Computed values

Crystal & Functional & Formation enthalpy [eV/atom] \\
\hline
cubic perovskite strontium ferrate(IV) & r²SCAN & -2.28 \\